Computed values

PET-OMAD-S (machine-learned potential) predicts that a neutral La vacancy in MgLaAu4Zn2 in R-3m (32-atom cell, from the pure elements) has a formation energy of 3.7 eV.

r2SCAN predicts that the Ag(Pd) defect (site 1 of 5) in CuIn3Pd12 in P4/mmm, tetragonal (on 1 of 24 sublattice sites) has a lattice constant a of 4.015 Å, a lattice constant c of 15.47 Å, a mean distance from the doped site to its 12 nearest neighbours of 2.757 Å and a change in volume per atom of 0.468 %.

LDA gives CrMn3Te8 in R-3m (remark: doubtful: it includes the strain energy of another functional's geometry) a formation energy of 0.0 eV per atom.

PBEsol gives the P(Si) defect (site 2 of 2) in BaMg2Si2Sr in P4mm, tetragonal (on 1 of 16 sublattice sites) a substitution energy of -1.2 eV.

PBEsol predicts that O6Ti2W in P-31m, trigonal has a magnetic moment of 0.2 μB per atom.

HISS predicts that the La(Nb)^{0} defect in Al4LaNb2 in I4/mmm, tetragonal (periodic cell with 28 atoms) has a density of states within about 0.4 eV of the Fermi level of 0.444 states/eV per atom.

optB88-vdW gives As2CuK2Rb3 in R-3m, rhombohedral a formation energy of -0.4 eV per atom.

r2SCAN+D3(BJ) predicts that As9S4Se2 in P-1, triclinic (remark: doubtful: the cells may differ in a second way, such as a distortion that only some of them made, so their differences needn't come from the stated change) has a density of states within about 0.4 eV of the Fermi level of 0.406 states/eV per atom and an energy of mixing from As3Se2 and As3S2 in the R-3m structure of -4.930 meV/atom.